First-principles data

1. 3C-CSi (space group #216), silver substitutional on silicon: DD-RSH-CAM emission width at 300 K (hole capture at charge -1) 0.37 eV
2. rutile TiO2 with 2 Ti replaced by Te in a supercell of 8 formula units, fixed-strain, single-domain calculation at 0 K on one stress-free quasirandom Cm structure, a ≤ b in the ideal rutile basis: r2SCAN+rVV10 with PBEsol's Born charges and ε∞ (remark: this method missed its lab check; a very soft mode makes the permittivity uncertain along one axis; the cell is polar, so this may be a frozen ferroelectric's response; undoped rutile TiO2 comes out much too soft) lowest principal static permittivity 82.4, middle principal static permittivity 235, highest principal static permittivity 630